Simulation summary

Compound  Space group  Case  Method  Remark  ΔE$_{sub}$ [eV]
Ba$_{2}$MgAu$_{4}$Ge$_{3}$  C222  As substitutional on Ge (5-fold site), 1 in 9  optB88-vdW  doubtful: it includes the strain energy of another functional's geometry  -0.3
Ti$_{5}$RhPd$_{4}$  P4/mmm  W substitutional on Ti (site 3 of 3), 1 in 20  r2SCAN meta-GGA  -  1.5
La$_{3}$Ir$_{2}$  R$\bar{3}$  Y substitutional on La (14-fold site), 1 in 18  PET-OMat-S (machine-learned potential)  -  -0.2
WMoSi4C6  P3m1  B substituting for Si (site 1 of 4), 1 in 16  BEEF-vdW  doubtful: it includes the strain energy of another functional's geometry  1.5
CdHgZnS3  Pmm2  In substituting for Zn (site 2 of 2), 1 in 4  HSE06 hybrid DFT  doubtful: it includes the strain energy of another functional's geometry  1.3
A15 Nb$_{3}$Au  -  Mo substitutional on Au, 1 in 8  GAM  doubtful: it includes the strain energy of another functional's geometry  -0.8
ZrTi$_{2}$PdO  I4/mcm  N substitutional on O, 1 in 6  r2SCAN meta-GGA  -  1.4
stannite-type Cu$_{2}$ZnSnSe$_{4}$  -  Cr substitutional on Cu, 1 in 8  DFT (PBEsol)  -  0.9
Zr3Pt2PdZn3  P31m  Hg substituting for Zn, 1 in 9  HSE06 hybrid DFT  -  0.4
KIBr$_{2}$  R$\bar{3}$m  Cl substitutional on Br, 1 in 14  HSE06 hybrid DFT  -  -0.2
Ru$_{2}$RhCoAl$_{4}$  R3m  Ni substitutional on Ru (8-fold site), 1 in 8  HSE06 hybrid DFT  -  0.0
Sr$_{2}$GeO$_{4}$  P2$_{1}$/c  Pd substitutional on Ge, 1 in 4  SCAN+rVV10  doubtful: it includes the strain energy of another functional's geometry  6.6
Nb$_{2}$Mo$_{2}$S$_{5}$Se$_{3}$  P1  P substitutional on Se (site 1 of 3), 1 in 6  DFT-LDA  doubtful: it includes the strain energy of another functional's geometry  1.3
Sr$_{4}$Cu$_{3}$Ga  Pmm2  Sn substitutional on Cu (site 2 of 3), 1 in 12  SevenNet-l3i5 (machine-learned potential)  -  -1.2
AgHg$_{2}$InTe$_{4}$  I$\bar{4}$2m  I substitutional on Te, 1 in 16  r2SCAN meta-GGA  doubtful  0.1
TiRu$_{2}$IrCo$_{4}$  C2/m  Rh substitutional on Co (site 1 of 3), 1 in 16  DFT (PBEsol)  -  -0.2
2H-WS2  P63/mmc  Ge substituting for S, 1 in 16  HSE06+D3(BJ)  -  4.1
MgSc$_{4}$Ag$_{5}$  P4/mmm  Hf substitutional on Sc (site 2 of 2), 1 in 16  BEEF-vdW  doubtful: it includes the strain energy of another functional's geometry  0.9
L12 CrPd$_{3}$  -  Co substitutional on Cr, 1 in 8  r2SCAN meta-GGA  doubtful: it includes the strain energy of another functional's geometry  0.9
NaBH$_{3}$  P$\bar{1}$  Li substitutional on Na, 1 in 12  PBEsol+D3  doubtful: it includes the strain energy of another functional's geometry  0.1
Y$_{6}$SbP$_{2}$Se$_{3}$  P$\bar{1}$  As substitutional on P, 1 in 6  HSE06 hybrid DFT  -  0.2
LaRh$_{3}$  C2/m  Pt substitutional on Rh (site 3 of 3), 1 in 27  rev-vdW-DF2  doubtful: it includes the strain energy of another functional's geometry  -0.7
Mg4HfSnO8  F-43m  In substituting for Sn, 1 in 4  DFT (PBEsol)  -  2.5
Rb$_{2}$VF$_{2}$Cl$_{4}$  C2/m  S substitutional on Cl (site 1 of 2), 1 in 16  r2SCAN meta-GGA  -  2.1
15R-SiC  R3m  Re substituting for Si (site 4 of 5), 1 in 35  MACE-MPA-0+D3(BJ) (machine-learned potential)  -  3.6
beta-MoGe$_{2}$  -  Na substitutional on Ge, 1 in 18  PET-MAD-S 1.6 (machine-learned potential)  -  1.5
TiTa$_{5}$Al$_{2}$C$_{4}$  P3m1  Hf substitutional on Ti, 1 in 4  PET-MAD-S 1.6 (machine-learned potential)  -  0.2
InAu2Bi  Pmmn  Cd substituting for In, 1 in 8  SevenNet-l3i5 (machine-learned potential)  -  0.2
PdPt$_{3}$S$_{4}$  P4$_{2}$/m  As substitutional on S, 1 in 16  DFT (PBEsol)  -  1.1
Ni$_{9}$ZnSb$_{2}$  P4/mmm  Ga substitutional on Zn, 1 in 4  r²SCAN+rVV10  doubtful: it includes the strain energy of another functional's geometry  -0.6
V$_{5}$Al$_{3}$  C2/m  Mo substitutional on vanadium (next to 4 Al and 8 V), 1 in 20  HSE06 hybrid DFT  -  0.2
Co$_{4}$GaAl$_{3}$  Pmmm  Fe substitutional on Al (site 2 of 2), 1 in 12  DFT (PBEsol)  -  1.4